PBE run on CoSbS (space group P213, No. 198), -1.5% uniaxial strain along [001] (remark: doubtful) finished: hole eff. mass (directional harmonic avg.) = 0.503 m₀
PBEsol run on Li3NbTe3S (space group R3m, No. 160) finished: hole eff. mass (directional harmonic avg.) = 0.914 m₀
PBEsol run on WMoSe4 (space group P-3m1), at 6 GPa finished: hole eff. mass (directional harmonic avg.) = 0.791 m₀
rSCAN run on KAlGeO4 (space group P31c, No. 159) (remark: doubtful) finished: hole eff. mass (directional harmonic avg.) = 2.230 m₀
PBE run on Pb2BiNbO6 (space group Pmm2, No. 25) (remark: doubtful) finished: hole eff. mass (directional harmonic avg.) = 1.421 m₀
LDA run on LiNbO3 (space group C2/m) finished: hole eff. mass (directional harmonic avg.) = 1.458 m₀
PBEsol run on In2AlAs3 (space group Cc), -2% biaxial strain in the (010) plane finished: hole eff. mass (directional harmonic avg.) = 0.090 m₀, E_strain = 7.960 meV/atom, avg. in-plane stress (+ = tension) = -2.436 GPa
PBE run on Mg2Cd3HgTe6 (space group Cm, No. 8), +3% biaxial strain in the (100) plane, other dimensions held finished: hole eff. mass (directional harmonic avg.) = 0.196 m₀, avg. in-plane stress (+ = tension) = 1.970 GPa
PBEsol run on Cu2GaBiSe4 (space group I-4, No. 82) finished: hole eff. mass (directional harmonic avg.) = 0.780 m₀
r2SCAN+D3(BJ) run on ordered Hg0.5Zn0.5S (space group P-3m1, No. 164) finished: hole eff. mass (directional harmonic avg.) = 0.249 m₀
r2SCAN run on CdZn2HgSe2Te2 (space group Cmm2, No. 35) finished: hole eff. mass (directional harmonic avg.) = 0.148 m₀
PBEsol run on B2TaNbO8 (space group I-4m2, No. 119), -1% uniaxial strain along [110] finished: hole eff. mass (directional harmonic avg.) = 1.880 m₀
LDA run on Al2B2N3P (space group Pmm2, No. 25), at 2 GPa finished: hole eff. mass (directional harmonic avg.) = 0.837 m₀
PBEsol run on LiAlO2 (space group P41212), +0.8% biaxial strain in the (001) plane finished: hole eff. mass (directional harmonic avg.) = 2.542 m₀, E_strain = 0.484 meV/atom, avg. in-plane stress (+ = tension) = 1.220 GPa
PBEsol run on AgLi3H8N4 (space group I-4, No. 82), -3% biaxial strain in the (001) plane (remark: doubtful) finished: hole eff. mass (directional harmonic avg.) = 2.507 m₀
rVV10 run on SnSi6Ge7 (space group R3, No. 146), +1.6% biaxial strain in the (0001) plane (remark: doubtful: the gap is so narrow that the bands may be inverted) finished: hole eff. mass (directional harmonic avg.) = 0.101 m₀
PBEsol run on HfSiO4 (space group P-3m1, No. 164), at 1 GPa finished: hole eff. mass (directional harmonic avg.) = 1.328 m₀
PBE run on CuBiF4 (space group R-3m, No. 166) (remark: doubtful) finished: hole eff. mass (directional harmonic avg.) = 7.129 m₀
PBEsol run on Sc2In2Al3N7 (space group R3m, No. 160), -3% biaxial strain in the (0001) plane, other dimensions held finished: hole eff. mass (directional harmonic avg.) = 0.607 m₀, E_strain = 35.30 meV/atom, avg. in-plane stress (+ = tension) = -19.13 GPa
PBE run on SnSiO4 (space group P-3m1) (remark: doubtful) finished: hole eff. mass (directional harmonic avg.) = 2.466 m₀
PBEsol run on HfGeSi2O8 (space group Pmmm) finished: hole eff. mass (directional harmonic avg.) = 1.715 m₀
GFN1-xTB (tight binding) run on W2Mo2S7Se, isolated sheet (remark: doubtful) finished: hole eff. mass (directional harmonic avg.) = 1.255 m₀
LDA run on Ge2ZrTiO6 (space group P4/mmm) finished: hole eff. mass (directional harmonic avg.) = 1.502 m₀
rev-vdW-DF2 run on TiPtS4 (space group P2/m, No. 10) finished: hole eff. mass (directional harmonic avg.) = 0.498 m₀